Calculated properties

At the DFT (PBEsol) level, cubic AlNiPb (F-43m) shows a B_0 of 91 GPa.

According to HLE17, GdCdAsO (P4/nmm) (-0.8% biaxial strain in the (001) plane) has a maximum atom-resolved spin moment of 6.573 μB.

At the HSE06+D3 level, C4F6 (R-3m) (at 6 GPa) shows a computed bandgap energy of 7.37 eV.

At the MS-PBEl level, rhombohedral Al₄BN₄Sb (R3m) (P = 1 GPa) shows an electronic DOS in a window of about ±0.2 eV centered on the Fermi energy of 0.104 states/eV per atom.